DFT results

Task: estimate the r2SCAN+rVV10 with HSE06 band edges result for a Pt atom occupying a Mo lattice site (Pt_Mo) in molybdenite (MoS₂) (space group P6₃/mmc, No. 194) (at the chemical-potential limit giving the lowest formation energy, Δμ(Pt) = -1.33 eV, Δμ(Mo) = -2.97 eV (elemental references)) (remark: not checked against measurements).
Answer: defect formation energy of the +1 charge state for EF at the valence band edge 3.20 eV, defect formation energy of the 0 charge state for EF at the valence band edge 3.37 eV, defect formation energy of the -1 charge state for EF at the valence band edge 4.11 eV, defect formation energy of the -2 charge state for EF at the valence band edge 5.46 eV and defect formation enthalpy with the Fermi energy at midgap 3.37 eV

Task: estimate the r2SCAN+rVV10//rev-vdW-DF2 result for the CH₂NH₂ adsorbate on a Sc/Si-terminated ScSi(010) slab (bulk axes c < a < b) (remark: the same calculation in rev-vdW-DF2 missed its lab check).
Answer: ΔEf (vs. CH₄(g), NH₃(g), H₂(g)) 0.39 eV

Q: What does RPBE//rev-vdW-DF2 give for the dissociation of Ta(NH)Br₂* into TaNBr₂* and H* on N-terminated ε-TaN(101̄1)?
A: The forward activation barrier from the adsorbed reactant is 1.04 eV.

Q: What does LDA give for tetragonal (P42/nmc) ZrO2 with Ge on 12.5% of the cation sites, with the dopants filling adjacent cation planes in turn, normal to the polar phase's b axis (stress-free, Zr28Ge4O64 cell) (remark: not checked against measurements)?
A: The pseudocubic short-axis length is 4.978 Å, the median of the three pseudocubic lattice parameters is 5.061 Å and the largest of the three pseudocubic cell lengths is 5.064 Å.